Calculations on phosphorus at the Σ5 (001) twist grain boundary in body-centered cubic molybdenum (solute coverage of one atom per 0.99 nm²) with RPBE (remark: the same calculation in r2SCAN missed its lab check) yield a lowest segregation energy, referenced to a substitutional site in bulk Mo (negative values favour segregation) of -1.58 eV.